Simulation summary

Formula & Space group & Functional & Electron effective mass [electron masses] \\
\hline
ScZnAlO4 & R3m & DFT-PBEsol & 0.40 \\